Hf2TaPd in P4/mmm; r²SCAN; rigidity modulus 46.1 GPa; Young modulus 126 GPa; Poisson's ratio 0.36; crystal density 14.1 g/cc; bulk modulus 152 GPa; universal elastic anisotropy index 3.4
ErCuS2 in Pnma; r²SCAN; rigidity modulus 35.1 GPa; Young modulus 91.9 GPa; Poisson's ratio 0.31; crystal density 6.07 g/cc; bulk modulus 80.3 GPa; universal elastic anisotropy index 0.29; vs expt.: ErCuS2 (orthorhombic ErCuS2 type, P212121): density = 6 g/cm³ (X-ray density)
ScIr2Si2 in I4/mmm; r²SCAN; rigidity modulus 102 GPa; Young modulus 261 GPa; Poisson's ratio 0.28; crystal density 10.3 g/cc; bulk modulus 201 GPa; universal elastic anisotropy index 0.32
MnCuAu2 in Pmmn; r²SCAN; rigidity modulus 33.4 GPa; Young modulus 92.5 GPa; Poisson's ratio 0.39; crystal density 13.8 g/cc; bulk modulus 135 GPa; universal elastic anisotropy index 0.86
CaAl5 in P6/mmm; r²SCAN; rigidity modulus 32.3 GPa; Young modulus 83.3 GPa; Poisson's ratio 0.29; crystal density 2.46 g/cc; bulk modulus 65.8 GPa; universal elastic anisotropy index 0.18
LaCuAl in Pnma; r²SCAN; rigidity modulus 34.4 GPa; Young modulus 86.1 GPa; Poisson's ratio 0.25; crystal density 6.05 g/cc; bulk modulus 57.2 GPa; universal elastic anisotropy index 0.44
Sr2Rh4GeAs3 in P-4m2; r²SCAN; rigidity modulus 44.6 GPa; Young modulus 119 GPa; Poisson's ratio 0.34; crystal density 7.88 g/cc; bulk modulus 120 GPa; universal elastic anisotropy index 0.42
La3Ir2Cu2Si4 in Immm; r²SCAN; rigidity modulus 72.4 GPa; Young modulus 181 GPa; Poisson's ratio 0.25; crystal density 8.09 g/cc; bulk modulus 120 GPa; universal elastic anisotropy index 0.11